Computed values

Within r²SCAN+D3(BJ)-ATM, the (100) surface of CaAg2SnS4 in I-42m (12.2 Å film) (remark: doubtful: it includes the strain energy of another functional's geometry) is found to have a surface energy of 0.8 J m-2. NiRu2Y3 in P4/mmm, No. 123 was studied in rev-vdW-DF2, where its density of states N(E) averaged over approximately EF ± 0.4 eV equals 0.554 states/eV per atom. Within HSE06, Be8PO7 in Cm, No. 8 (close pair) is found to have a calculated largest energy gap near the Fermi level of 3.942 eV, a calculated energy gap between occupied and unoccupied states of 3.942 eV and a pair interaction energy (negative = attractive) of -4.804 eV. A (11-20) slab of VKSe2 in P63/mmc, No. 194 (3.5 Å film) was studied in WC, where its net spin moment equals 0.5 μB/atom. Within mBEEF, the Be_Al defect (next to 2 As and 2 P) in Al3InP2As2 in P-4m2, No. 115 (1 in 12) (remark: doubtful) is found to have a total magnetic moment per cell of 0.385 μ_B and a largest on-site spin moment of 0.053 μ_B. Within r2SCAN, the H_i[0] defect in AgLaSrSe3 in Cmcm, No. 63 (36-atom cell) is found to have a calculated largest energy gap near the Fermi level of 1.044 eV and a calculated energy gap between occupied and unoccupied states of 0.000 eV. Within WC, a (110) slab of AlAuTa2 in P4mm, No. 99 (6.0 Å film) is found to have a calculated band gap of 0.0 eV. Within r2SCAN, a (010) slab of Al2GaRu3 in Cmmm, No. 65 (19.0 Å film) is found to have a calculated band gap of 0.0 eV. Within PBEsol, Mn2In3 in P4/m (remark: not the ground state) is found to have a net spin moment of 1.2 μB/atom. The Mo_Nb[0] defect (site 2 of 2) in MoNb2ZrS8 in P3m1, No. 156 (36-atom cell) was studied in mBEEF (remark: doubtful: a missing or small moment may come from starting with too little spin, or none), where its density of states N(E) averaged over approximately EF ± 0.4 eV equals 0.345 states/eV per atom, its spin polarization near EF equals -12.20 %, its total magnetic moment per cell equals 1.337 μ_B and its largest on-site spin moment equals 0.368 μ_B. Within r2SCAN, the v_In[0] defect (site 1 of 2) in In3PdPt12 in P4/mmm, No. 123 (32-atom cell) is found to have a density of states N(E) averaged over approximately EF ± 0.4 eV of 0.876 states/eV per atom. Within PBEsol, a (001) slab of AlPtLa in Pnma, No. 62 (11.7 Å film) is found to have a density of states N(E) averaged over approximately EF ± 0.2 eV of 0.747 states/eV per atom. Within PET-OMat-S (machine-learned potential), the (110) surface of Mg5Zn in P4/mmm (4.5 Å film) is found to have a surface energy of 0.7 J m-2. Within PBEsol, the v_Te[0] defect in Pd6TaTe in P4/mmm, No. 123 (32-atom cell, from the pure elements) is found to have a defect formation enthalpy ΔHf of 1.5 eV. TaSiC2 in R3m, No. 160 was studied in r2SCAN, where its density of states N(E) averaged over approximately EF ± 0.4 eV equals 0.281 states/eV per atom. The Ti_Cr defect in Zn2Co2Cr in I4/mmm, No. 139 (1 in 5) was studied in PBEsol, where its density of states N(E) averaged over approximately EF ± 0.4 eV equals 0.741 states/eV per atom.